DFT results

Compound & System & Theory & Interatomic Cl-La distance in the activated complex (bond made by the reaction) [Å] & Interatomic Mo-F distance in the activated complex (bond made by the reaction) [Å] & Interatomic Mo-Cl distance in the activated complex (bond cleaved by the reaction) [Å] & F-La interatomic distance at the saddle point, shorter of two bonds the reaction breaks [Å] & F-La distance at the transition state, a bond that the reaction breaks, longer of two [Å] & Lower bound on the magnitude of the transition-state imaginary frequency [cm^-1] \\
\hline
LaF3(0001) & ligand transfer F* + MoO2Cl2 → Cl* + MoO2FCl, which hands Cl to a top La atom (originally bonded to 9 F), 1.33 nm² cell & r2SCAN+rVV10 & 2.85 & 1.92 & 3.42 & 2.69 & 5.31 & 53 \\